DFT results

formula, case, measured, method, workfunction [eV]
(111) face-centered cubic ruthenium metal surface, thickness t = 4.4 Å, "Ru (hcp, P63/mmc): work function = 4.68 eV (polycrystal)", DFT-r2SCAN, 5.04